Calculated properties

We ran ωB97M-V//ωB97X-D3(BJ) on the gas-phase dissociative electron attachment e⁻ + PMe2(NHtBu) → PMe2⁻ + NHtBu (remark: not checked against measurements) and found that its thermochemical onset at 0 K is 2.68 eV.